DFT results

Calculations on the SnS-type phase of monolayer SnS (at -2% biaxial strain, in a form with the polar displacement turned along the zigzag axis, on the polar form's lattice) with r2SCAN+rVV10 (remark: not checked against measurements) yield a relative energy E_rel with the polar configuration as reference of 76.82 meV per 4-atom cell.
With DFT (r2SCAN), we obtain for SnS-structured monolayer GeSe (at +4% strain along the armchair axis with the other axis held, in a form with the polar displacement turned along the zigzag axis, on the polar form's lattice) (remark: not checked against measurements) a relative energy E_rel with the polar configuration as reference of 923.72 meV per 4-atom cell.
Calculations on SnS-structured monolayer GeS (+1% biaxial strain, nonpolar reference structure in the polar cell) with r2SCAN+rVV10 (remark: not checked against measurements) yield a relative energy E_rel with the polar configuration as reference of 914.90 meV per 4-atom cell.
Calculations on SnS-structured monolayer SnTe (in a form with no polar shift, on its own relaxed lattice) with DFT (LDA) (remark: not checked against measurements; it has no polar well) yield a relative energy E_rel with the polar configuration as reference of 0.00 meV per 4-atom cell.
Calculations on an SnS-type monolayer of SnSe (at -2% biaxial strain, in a form with no polar shift, on the polar form's lattice) with DFT-PBEsol (remark: not checked against measurements; it has no polar well) yield a relative energy E_rel with the polar configuration as reference of 0.00 meV per 4-atom cell.